DFT results

Crystal & Symmetry & System & Functional & Remark & Result \\
\hline
magnesium vanadium oxide (MgV$_2$O$_4$) & I4$_1$/amd & vanadium-site Cr (Cr$_{V}$), 1 in every 8 substituted & r2SCAN & doubtful & electron spin polarization in an energy window around E$_F$ -17.73 % \\
Co-Ag-Cu compound Co$_3$AgCu$_3$ & R3m & (11-20) face, 6.4 Å thick & PBEsol & doubtful & electron spin polarization in an energy window around E$_F$ -57.80 % \\
Fe2O3 & R-3c & (0001) surface, 6.6 Å film & PBEsol & doubtful & electron spin polarization in an energy window around E$_F$ -97.32 % \\
D03 Mg$_3$Tb & - & (110) face, 5.1 Å thick & PBEsol & - & electron spin polarization in an energy window around E$_F$ -68.77 %; largest on-site spin moment 5.667 μ_B \\
Mn-Pd-In compound MnPd$_2$In & Fm-3m & (110) face, 4.5 Å thick & PBEsol & - & electron spin polarization in an energy window around E$_F$ 9.07 %; largest on-site spin moment 4.095 μ_B \\
orthorhombic CaFeO$_3$ & - & neutral missing O atom (V$_{O}$) (4-fold site), 40 atoms/cell & HSE06 & - & electron spin polarization in an energy window around E$_F$ 99.99 %; net spin magnetisation per cell 34 μ_B; largest on-site spin moment 3.876 μ_B \\
quadruple perovskite LuFe$_4$Cu$_3$O$_{12}$ & - & - & AM05 & doubtful & electron spin polarization in an energy window around E$_F$ -23.04 % \\
Ni-Cu-Al compound NiCu$_3$Al & R3m & - & r2SCAN & doubtful & electron spin polarization in an energy window around E$_F$ -18.88 % \\
manganese gallium selenide (Mn$_2$Ga$_2$Se$_5$) & P-3m1 & - & MS0 & not the ground state; doubtful & electron spin polarization in an energy window around E$_F$ 68.06 % \\
Fe-Pt-Pd-Ni compound FePtPdNi & I-4m2 & (100) face, 5.7 Å thick & BEEF-vdW & doubtful & electron spin polarization in an energy window around E$_F$ -74.42 % \\
BaMn2Bi2 & I4/mmm & (100) surface, 6.8 Å film & HSE12 & not the ground state; doubtful & electron spin polarization in an energy window around E$_F$ 66.13 % \\
VSnS4 & Imma & (110) surface, 7.4 Å film & HSEsol & doubtful & electron spin polarization in an energy window around E$_F$ 4.11 % \\
calcium manganese iron silicide (CaMnFeSi$_2$) & I-4m2 & (100) face, 7.7 Å thick & BLYP & doubtful & electron spin polarization in an energy window around E$_F$ -8.24 % \\
bismuth nickel fluoride (BiNiF$_6$) & R-3 & Ni-site Zn (Zn$_{Ni}$), 1 in every 4 substituted & HSE06 & doubtful & electron spin polarization in an energy window around E$_F$ 15.50 %; net spin magnetisation per cell 2 μ_B \\
L10 FeNi & P4/mmm & (110) surface, 10.5 Å film & r2SCAN & doubtful & electron spin polarization in an energy window around E$_F$ -67.83 % \\
Mo-Co-Pt-Al compound Mo$_3$Co$_2$PtAl$_2$ & Pm & neutral Al on the Mo site (Al$_{Mo}$) (site 3 of 3), 32 atoms/cell & r2SCAN & - & electron spin polarization in an energy window around E$_F$ -14.22 %; largest on-site spin moment 1.880 μ_B \\